Calculated properties

| Crystal | Symmetry | Case | Functional | Remark | Result |
|---|---|---|---|---|---|
| Ru | P63/mmc | Mo-H pair (Mo on Ru's site and interstitial H), 96-site supercell | PBEsol on rescaled r²SCAN geometries | not checked against measurements | maximum binding energy among the configurations examined (attraction positive) 0.044 eV |
| Ta4N3 | I4/mmm | fluorine hopping between interstitial positions, on the way F takes a site of N and pushes that atom out, in the fastest direction, nearly isotropic | r²SCAN + harmonic transition-state theory | not checked against measurements | log10 diffusivity (m²/s, T = 100 °C) -40.3; log10 diffusivity (m²/s, T = 400 °C) -25.3; log10 diffusivity (m²/s, T = 800 °C) -18.4; activation energy for diffusion from the Arrhenius slope at 400 °C 2.48 eV; log10 D_0 (D_0 in m²/s, T = 400 °C) -6.7 |
| non-crystalline SiO2 with 1 mol of OH per 6 mol of Si (simulation cell Si36O75H6) | - | reaction Si-O + H2S → Si-SH + H-O of one molecule with one Si-O bond, at one 1.61 Å bond picked as typical, with the attacked Si bonded to 4 O, and the leaving O to 2 Si at an angle of 156° to the bond | r²SCAN+rVV10 | this method missed its lab check on reaction energies; the glass is a bond-switching model | energy of reaction from the separated gas molecule and glass, negative when energetically favored 1.22 eV |
| aminated m-HfO2(001) (bridging NH2: 3.8 nm⁻², bridging OH: 3.8 nm⁻²) | - | band of the Hf-N stretch of NH bonded to three Hf (mixed with the bend of NH bonded to three Hf; the higher in wavenumber of 2 such; one mode per cell) at the reacting site after the step N-H* + HfCl4 → N-HfCl3* + HCl, 1.1 nm² cell | r²SCAN+rVV10 | the product may have lower forms | d_avg of the bonds involved in the stretching mode 2.072 Å; Cartesian harmonic force constant k coupling the two atoms along their bond 11.3 eV/Å²; share of the assigned vibration in the band 38 % |
| reaction MoH2(EtCp)2* → MoH2(cyclo[C(CHCH3)CHCHCHCH])(EtCp)* + H* on Mo(110) precovered with 9.1 NH per nm² | - | 1.75 nm² cell | rev-vdW-DF2 | this method missed its lab check on clean surfaces' barriers; the layer has a lower arrangement that the search missed; the layer rearranges into a higher form than its reference, and a lower one may exist | apparent activation barrier, referenced to the gas-phase reactant -1.91 eV; coverage-induced shift of the transition-state energy from its clean-surface value, both relative to the gas phase 2.56 eV |
| cleavage of the Si–O bond in Si(CH3)(OH)2-OSiH3, a molecular model of low-k organosilicate glass, by the HF2⁻ ion in water | - | no further explicit waters, etchant at 1 mol/L, associative path | ωB97M-V/C-PCM//B3LYP-D4 | this method missed its lab check; with so few waters the separated reactants lie too high, so the etchant seems too reactive | Gibbs energy change ΔG for forming the prereaction complex from the separated reactants at 25 °C -4.8 kJ mol⁻¹; relative Gibbs energy of TS1 (Si-F formation, 25 °C, separated reactants taken as zero) 40.9 kJ mol⁻¹; free energy of the adduct intermediate relative to the isolated reactants at 25 °C 29.4 kJ mol⁻¹; ΔG of TS2 vs. separated reactants (Si–O cleavage, 25 °C) 40.1 kJ mol⁻¹; Gibbs free energy of the product complex relative to the separated reactants at 25 °C 2.1 kJ mol⁻¹ |
| TiSi2 | Cmcm | lithium diffusing by the vacancy mechanism, on Si's site, paired with a vacancy of Si, axes a < c < b, rich limits set by the pure elements or spontaneous vacancies, ignoring other compounds | optB86b-vdW on r²SCAN geometries | the same calculation in r2SCAN missed its lab check; diffusion in real samples may be far faster | activation energy of diffusion with equilibrium vacancies, Ti-rich 0.82 eV; activation energy of diffusion with equilibrium vacancies, Si-rich 1.67 eV |
| PtAl | P2_13 | freestanding 3.9-nm-thick (100)-oriented thin film, 32 atomic layers, both faces Al/Pt-terminated and cut 0.92 Å above the next Al/Pt layer | RPBE on rescaled r²SCAN geometries | this method missed its lab check on elements' work functions | workfunction ϕ 4.39 eV |
| 4H-SiC | P63mc | As on Si's site next to vanadium (V, which isn't a vacancy) on Si's site, on the hexagonal site of Si and the quasi-cubic site of Si, net spin 1 μB at charge +1 and 2 μB at charge 0 | HSE06 | from an extrapolated curve; such barriers missed their lab check, and real ones can be far lower | classical hole capture barrier at charge 0 from the configuration coordinate diagram 0.94 eV |
| alpha-quartz SiO2 | - | tin–lithium defect pair (Sn_Si–Li_i), in its lowest form at each charge | HSE06 | not checked against measurements | ΔV_rel (q = +1, E_F = E_V) 16.1 Å^3; relaxation volume in charge state +1 with the Fermi level at the conduction band minimum 32.9 Å^3; slope of defect formation energy vs. (001) biaxial tensile strain, charge state +1, Fermi level at VBM -80 meV/%; rate of change of the formation energy with uniaxial-stress tensile strain along [100], q = +1, Fermi energy at the valence band edge, lowest value over orientations -59 meV/%; max ∂E_form/∂ε for [100] uniaxial stress, tension positive, maximum taken over orientations, charge state q = +1, ε_F = VBM 3 meV/% |
| In3AlAs4 | P-43m | niobium replacing indium (Nb_In), an ordered alloy, with the pure elements as reservoirs | rev-vdW-DF2 with HSE06 band edges | not checked against measurements | formation energy with the Fermi level at midgap 1.36 eV; energetically most favorable charge state, Fermi level halfway between VBM and CBM 1 e |
| Rh(C2H4)2Cp adsorbed on Rh(100) | - | - | RPBE//rev-vdW-DF2 | the same calculation in rev-vdW-DF2 missed its lab check; an adsorbate's ring lies on the surface, and has nearly left its metal; some starts fell apart, so it may be short-lived | formation energy (against Rh(C2H4)2Cp(g)) -0.74 eV; E_f [reference phases: Rh(s), CH4(g), H2(g)] 10.61 eV |
| interstitial hydrogen near the interfaces of a HfO2/SiO2 bilayer dielectric on Si(110) | - | 1.8 Å into the amorphous SiO2 from interface 1, the upper (110) face of Si against SiO2, bonded to 1 O at charge +1, bonded to 1 Hf + 1 Si at charge -1 | r2SCAN | one site in one model; its depth differs with its charge; the same calculation in HSE06 missed its lab check | thermodynamic transition level ε(+1/-1) relative to the Si valence band maximum 0.35 eV |
| (La, Li) co-doped SrHfO3 perovskite (1 La and 1 Li on Sr sites per 8 f.u.) | - | lowest arrangement found, stress-free, space group Pm, pseudocubic axes a ≤ b ≤ c | PBEsol | the same calculation in r2SCAN+rVV10 missed its lab check | soft-mode wavenumber along a 60 cm^-1; soft-mode frequency along the b axis 182 cm^-1; soft-mode frequency ω_s in the c direction 231 cm^-1; fractional soft-mode contribution to ε_ion along a 0.10; fractional soft-mode contribution to ε_ion along b 0.16; Δε_soft/ε_ion along c 0.13 |
| RhAl | Pm-3m | argon hopping between interstitial positions, at the highest saddle for diffusion in three dimensions, Ar next to 4 Al and 2 Rh | r2SCAN | rough, from a coarse k-mesh | trace of the relaxation volume tensor 30.9 Å^3 |
| alpha-Al2O3 | - | germanium–yttrium defect pair (Ge_Al–Y_Al), charge -1 | r2SCAN | such values missed their lab check | initial-state ΔBE(O 1s) vs. defect-free crystal (single atom at r = 1.2 Å from defect center) -0.89 eV; initial-state ΔBE(O 1s) vs. defect-free crystal (single atom at r = 2.0 Å from defect center) -0.77 eV; initial-state ΔBE(O 1s) vs. defect-free crystal (single atom at r = 2.1 Å from defect center) -0.60 eV; initial-state ΔBE(O 1s) vs. defect-free crystal (single atom at r = 2.6 Å from defect center) -0.65 eV; average initial-state O 1s core-level shift (CLS, binding-energy scale) from pristine bulk for 2 atoms in the shell 2.9 Å from the defect center, lower in value of the shell's 2 environments -0.85 eV; initial-state ΔE_B(O 1s) w.r.t. perfect crystal (one atom at r = 2.9 Å from defect center, higher-valued of 2 site types at this r) -0.69 eV |
| amorphous mixed oxide of indium, gallium and zinc in the atomic proportions 1:4:1 | - | H atom (neighbours Ga at 1.63 Å (which has 3 O), Ga at 1.82 Å (4 O); nearest O at 2.50 and 2.70 Å) at an O vacancy holding one H (charge +1; as H on metal; the missing O was bonded to 3 Ga and 1 Zn; nearest metals Ga at 1.8 Å, Ga at 2.0 Å, Ga at 2.4 Å, Zn at 2.6 Å and Ga at 3.6 Å) | LAK on r²SCAN geometries | such values missed their lab check, which had only other elements; a learned potential made the glass | electric quadrupole coupling constant C_Q of the ²H nucleus 0.088 MHz; quadrupole asymmetry parameter η 0.21 |
| aqueous cleavage of the Si-O bond of SiH(SiH3)2-OH (a cluster model of silicon) by acid hydrolysis with H3O⁺ | - | 3 further explicit waters, etchant at 1 mol/L, associative path | PBE0-D3(BJ)/SMD//B3LYP-D4 | this method missed its lab check; probably too high, as the hydronium must stay beside the bond | Gibbs free energy barrier at 25 °C (largest rise from the reactants or any preceding minimum) 56.0 kJ mol⁻¹; log10 of the reaction rate per bond in 1/s from the Eyring equation at 25 °C with 1 M etchant 3.0 |
| β-Ga2O3 | - | phosphorus replacing oxygen (P_O), on the O site with 3 Ga neighbours at a mean 1.91 Å, net spin 0 μB at charge +1 and 1 μB at charge 0, in a metastable form at charge +1 | HSE06 | a lower electronic state was found; one charge is never the lowest (negative U); one vibration describes it poorly; from an extrapolated curve; such values missed their lab check | Huang–Rhys factor in charge state 0, starting from the geometry of charge state +1 49 |
| Ta in place of one Ni atom 2.0 Å below the ferromagnetic Ni(111) surface | - | - | BEEF-vdW on rescaled rev-vdW-DF2 geometries | the same calculation in rev-vdW-DF2 missed its lab check on pure metals | Ta_Ni defect formation energy (μ_Ta from solid Ta, μ_Ni from ferromagnetic bulk Ni) -1.15 eV; ΔE_seg (this site minus the equivalent site at 4.0 Å depth) -0.28 eV |
| TS4 of Si-O bond breaking in Si(OSiH3)2(OH)-OH (SiO2 cluster model) by H2O in water | - | 3 further explicit waters, in pure water, associative path; at this point: Si-O breaks | ωB97M-V/SMD//B3LYP-D4 | - | Si(central)–O(leaving) Wiberg index 0.22; IAO partial charge of the central Si 1.90 e; IAO-derived partial atomic charge on the O being displaced -0.75 e |
| Re impurity at the coincidence-matched Cu(111)/Ta(110) (bcc) heterointerface | - | most stable site, one solute atom per 0.78 nm², matched at 14:10 surface cells, rotated by 10.2°, Ta strained by 3.1% and -2.7% | r2SCAN | an idealized interface, with no sites tried inside the Ta | r_min(Re–Ta) measured from the solute 2.54 Å; r_min(Re–Cu) measured from the solute 2.56 Å; net atomic charge of the Re solute (Bader) -0.58 e; V_Voronoi of the Re solute 13.6 Å^3 |
| clean Pd(111) | - | ordered monolayer of the carboxylic acid C9H18O2 (R-COOH → RCOO* + ½ H2, R = octyl), 4.36 molecules per nm², 2 per cell | rev-vdW-DF2 | this kind of calculation missed its lab check; r2SCAN+rVV10's magnetism here may be an artefact; such changes were mostly too negative | work function shift ΔΦ on coating -1.23 eV |
| intermediate in the aqueous cleavage of the Si-H bond of SiH(GeH3)2-H (a cluster model of SiGe) by HF2⁻ with NH4⁺ | - | 3 further explicit waters, etchant at 1 mol/L, its parts already together, associative path; at this point: adduct | ωB97M-V/SMD//B3LYP-D4 | - | Si(central)–H(leaving) Wiberg index 0.90; IAO partial charge of the central Si 0.61 e; IAO-derived partial atomic charge on the H being displaced -0.18 e; Wiberg bond order of the new Si–F bond 0.31 |
| TiSi | Pnma | dissolved Ca, rich limits set by the pure elements or spontaneous vacancies, ignoring other compounds | PBEsol on r²SCAN geometries | the same calculation in r2SCAN missed its lab check; this route is in doubt | equilibrium E_a for Si-vacancy-assisted diffusion from the ground-state site, Ti-rich 3.40 eV; Q (V_Si mechanism, equilibrium, Si-rich, from the most stable site) 8.53 eV |
| interstitial H defect in the near-interface region of an amorphous Al2O3/monolayer MoS2 stack | - | 2.4 Å into the amorphous Al2O3 from interface 1, bonded to 1 O at charge +1, bonded to 1 H at charge -1 | r²SCAN+rVV10 | one site in one model; a metastable level in HSE06; the defect moves or rebonds away from this site; the same calculation in HSE06 missed its lab check | E_t − E_V (0/-1, ML MoS2) 0.79 eV |
| TiTaN2 | I4_1/amd | palladium interstitial defect (Pd_i), an ordered alloy | r2SCAN | not checked against measurements | E_sol(Pd) vs. bulk Pd 8.55 eV |
| free-standing (010) slab of monoclinic (P21/c) ZrO2 with 6 cation layers | - | with 2 H2O taken up on each face per 27 Å² cell | r²SCAN+rVV10 | not checked against measurements; sensitive to the arrangement of H; the k-mesh can miss a band edge | electron affinity measured from the bulk E_C to the mean of the two surface vacuum levels 1.92 eV |
| the gas-phase dissociative electron attachment e⁻ + Ti(NHMe)(NMe2)3 → Ti(NMe2)3⁻ + NHMe | - | - | PBE0-D3(BJ)//ωB97X-D3(BJ) | not checked against measurements; a ground state's spin is unsure | 0 K thermochemical threshold energy 3.37 eV |
| GaP (space group F-43m) doped with 3.9×10²⁰ cm⁻³ Cd occupying 1.56% of the Ga sublattice | - | periodic array of neutral dopants, at the undoped r2SCAN lattice, no spin-orbit coupling | LAK on r²SCAN geometries | not checked against measurements | calculated band gap E_g of the undoped host 2.251 eV |
| AlH(CH3) on CH3CH(CH3)O-covered, Al-terminated Al3Ti(110) (CH3CH(CH3)O coverage 3.6 nm⁻²) | - | 1.4 nm² cell | optB88-vdW//rev-vdW-DF2 | the same calculation in rev-vdW-DF2 missed its lab check on clean surfaces; the layer rearranges into a higher form than its reference, and a lower one may exist | formation energy with respect to solid Al and gas-phase CH4 -0.54 eV; ΔΔE_ads vs. clean surface (positive = weaker binding) -0.28 eV |
| bare CoSi2(111), ending in a Si-Co-Si trilayer | - | Cl atom (in Cl5W; bonded to W; Cl-W 2.37 Å) of reacted WCl6 (split into Cl5W (on Co and Si) and Cl (on Si)), coverage 0.91 per nm² | r²SCAN on r²SCAN+rVV10 geometries | other products may be lower; a charge-transfer final state, so the main line may lie higher | net Bader charge of the core-ionized chlorine atom, core-hole charge included 0.02 e; extra electrons in the adsorbate's Bader volumes with the core hole relative to the ground state (overestimate of charge transfer) 0.91 |